DFT results

We ran RPBE on r2SCAN geometries on Ti-site La in amorphous TiSi (mean over sites) (remark: not checked against measurements; a learned potential made the glass; some hops differ from the host atom's; only 1 site gave a value; sites were chosen for an easy hop of the host's atom) and found that its activation energy of the vacancy hop relative to Ti's own (barrier difference less binding) is -1.34 eV.